Calculated properties

With r²SCAN, we obtain for Si on N's site next to a vacancy of N in beta-Si3N4 (P63/m) (on the N site with 3 Si neighbours at a mean 1.74 Å and the N site with 3 Si neighbours at a mean 1.74 Å, net spin 1 μB at charge -1 and 0 μB at charge -2) (remark: one charge is never the lowest (negative U); such energies were too low in their lab check) a vertical emission energy if radiative (electron capture at charge -1) of 1.23 eV, a vertical photoionization energy (electron release from charge -2) of 2.70 eV, a vertical emission energy if radiative (hole capture at charge -2) of 2.29 eV and a vertical photoionization energy (hole release from charge -1) of 3.76 eV.
With r²SCAN, we obtain for a complex of interstitial oxygen and selenium at a substitutional site in diamond cubic Si (total magnetic moment 0 μB for q = +2 and 1 μB for q = +1) (remark: such energies were too low in their lab check) a vertical emission energy if radiative (electron capture at charge +2) of 0.47 eV, a vertical photoionization energy (electron release from charge +1) of 0.55 eV, a vertical emission energy if radiative (hole capture at charge +1) of 0.23 eV and a vertical photoionization energy (hole release from charge +2) of 0.31 eV.
Calculations on a complex of an oxygen monovacancy and indium substituting for hafnium in monoclinic HfO2 (P21/c, #14) (oxygen site having 3 hafnium neighbours, mean distance 2.08 Å, excess of spin-up over spin-down worth 1 μB at charge 0 and 0 μB at charge -1) with r²SCAN (remark: one charge is never the lowest (negative U); the host also self-traps holes; such energies were too low in their lab check) yield a vertical emission energy if radiative (hole capture at charge -1) of 1.17 eV and a vertical photoionization energy (hole release from charge 0) of 3.95 eV.
With DD-r²SCAN, we obtain for lithium substituting for indium in bixbyite In2O3 (Ia-3, #206) (indium site having 6 oxygen neighbours, mean distance 2.19 Å, excess of spin-up over spin-down worth 1 μB at charge -1 and 0 μB at charge -2) (remark: one charge is never the lowest (negative U); the host also self-traps holes; such values missed their lab check) a vertical emission energy if radiative (hole capture at charge -2) of 0.83 eV and a vertical photoionization energy (hole release from charge -1) of 3.20 eV.
Calculations on technetium substituting for gallium in zinc-blende GaP (F-43m, #216) (total magnetic moment 1 μB for q = +1 and 0 μB for q = 0) with HISS (remark: such values missed their lab check) yield a vertical emission energy if radiative (electron capture at charge +1) of 2.08 eV, a vertical photoionization energy (electron release from charge 0) of 2.29 eV, a vertical emission energy if radiative (hole capture at charge 0) of 0.25 eV and a vertical photoionization energy (hole release from charge +1) of 0.46 eV.
With HISS, we obtain for Pt on Si's site in 4H-SiC (P63mc) (on the hexagonal site of Si, net spin 1 μB at charge +1 and 2 μB at charge 0) (remark: the spin is unsure; such values missed their lab check) a vertical emission energy if radiative (electron capture at charge +1) of 2.02 eV, a vertical photoionization energy (electron release from charge 0) of 2.66 eV, a vertical emission energy if radiative (hole capture at charge 0) of 1.02 eV and a vertical photoionization energy (hole release from charge +1) of 1.66 eV.
Calculations on tellurium substituting for oxygen in monoclinic ZrO2 (P21/c, #14) (oxygen site having 3 zirconium neighbours, mean distance 2.09 Å, excess of spin-up over spin-down worth 1 μB at charge +1 and 0 μB at charge 0) with HISS (remark: it has rearranged away from the named sites; one charge is never the lowest (negative U); such values missed their lab check) yield a vertical emission energy if radiative (electron capture at charge +1) of 1.77 eV and a vertical photoionization energy (electron release from charge 0) of 4.00 eV.
With DD-r²SCAN, we obtain for Co on Hf's site in HfZrO4 (Pc) (net spin 4 μB at charge -1 and 3 μB at charge -2) (remark: such values missed their lab check) a vertical emission energy if radiative (electron capture at charge -1) of 2.83 eV and a vertical photoionization energy (electron release from charge -2) of 5.06 eV.
Calculations on an oxygen divacancy in β-Ga2O3 (on O bonded to 3 Ga at 1.91 Å on average and O bonded to 3 Ga at 1.87 Å on average, magnetization 0 μB per cell at charge +2 and 1 μB per cell at charge +1) with DD-r²SCAN (remark: one charge is never the lowest (negative U); the host also self-traps holes; such values missed their lab check) yield a vertical emission energy if radiative (hole capture at charge +1) of 2.85 eV.
Calculations on interstitial carbon in α-quartz SiO2 (total magnetic moment 1 μB for q = +1 and 0 μB for q = 0) with HSE06 (remark: one charge is never the lowest (negative U); the same atoms are lower as another defect; such energies were too low in their lab check) yield a vertical emission energy if radiative (electron capture at charge +1) of 3.96 eV, a vertical photoionization energy (electron release from charge 0) of 6.46 eV, a vertical emission energy if radiative (hole capture at charge 0) of 1.36 eV and a vertical photoionization energy (hole release from charge +1) of 3.86 eV.
With HSE06, we obtain for Nb on Si's site in zinc-blende SiGe (F-43m) (an ordered alloy, net spin 1 μB at charge 0 and 2 μB at charge -1) (remark: such energies were too low in their lab check) a vertical emission energy if radiative (electron capture at charge 0) of 0.61 eV, a vertical photoionization energy (electron release from charge -1) of 0.67 eV, a vertical emission energy if radiative (hole capture at charge -1) of 0.42 eV and a vertical photoionization energy (hole release from charge 0) of 0.48 eV.
With r²SCAN, we obtain for zinc substituting for lanthanum in A-La2O3 (total magnetic moment 1 μB for q = -2 and 0 μB for q = -3) (remark: one charge is never the lowest (negative U); the host also self-traps holes; such energies were too low in their lab check) a vertical emission energy if radiative (hole capture at charge -3) of 2.20 eV.
Calculations on interstitial carbon in sapphire (Al2O3) (total magnetic moment 0 μB for q = 0 and 1 μB for q = -1) with HSE06 (remark: a lower electronic state was found; such energies were too low in their lab check) yield a vertical emission energy if radiative (electron capture at charge 0) of 1.49 eV, a vertical photoionization energy (electron release from charge -1) of 5.01 eV, a vertical emission energy if radiative (hole capture at charge -1) of 3.11 eV and a vertical photoionization energy (hole release from charge 0) of 6.62 eV.
With r²SCAN, we obtain for Au on Ge's site in diamond-cubic Ge (Fd-3m) (net spin 0 μB at charge -1 and 1 μB at charge -2) (remark: the spin is unsure; one charge would lose its carrier to a band; such energies were too low in their lab check) a vertical emission energy if radiative (hole capture at charge -2) of 0.44 eV.
With HSE06, we obtain for Al on C's site in C (Fd-3m) (net spin 1 μB at charge 0 and 0 μB at charge -1) (remark: such energies were too low in their lab check) a vertical emission energy if radiative (electron capture at charge 0) of 4.15 eV, a vertical photoionization energy (electron release from charge -1) of 4.59 eV, a vertical emission energy if radiative (hole capture at charge -1) of 0.70 eV and a vertical photoionization energy (hole release from charge 0) of 1.15 eV.
Calculations on Zn on Ga's site in InGaZnO4 (P2/m) (with its cations ordered, net spin 1 μB at charge 0 and 0 μB at charge -1) with HISS (remark: such values missed their lab check) yield a vertical emission energy if radiative (electron capture at charge 0) of 1.59 eV, a vertical photoionization energy (electron release from charge -1) of 3.95 eV, a vertical emission energy if radiative (hole capture at charge -1) of 0.09 eV and a vertical photoionization energy (hole release from charge 0) of 2.45 eV.
With HSE06, we obtain for a complex of a gallium monovacancy and scandium substituting for gallium in hexagonal GaN (total magnetic moment 2 μB for q = +1 and 3 μB for q = 0) (remark: may be a broken-symmetry spin state; the spin is unsure; the pair isn't bound at some charges; such energies were too low in their lab check) a vertical emission energy if radiative (electron capture at charge +1) of 2.26 eV, a vertical photoionization energy (electron release from charge 0) of 3.13 eV, a vertical emission energy if radiative (hole capture at charge 0) of 0.08 eV and a vertical photoionization energy (hole release from charge +1) of 0.95 eV.
Calculations on Si on N's site in wurtzite AlN (P63mc) (net spin 1 μB at charge +4 and 2 μB at charge +3) with HISS (remark: it has rearranged away from the named sites; one charge is never the lowest (negative U); an unsure charge correction; such values missed their lab check) yield a vertical emission energy if radiative (electron capture at charge +4) of 2.89 eV, a vertical photoionization energy (electron release from charge +3) of 6.52 eV, a vertical emission energy if radiative (hole capture at charge +3) of 0.10 eV and a vertical photoionization energy (hole release from charge +4) of 3.72 eV.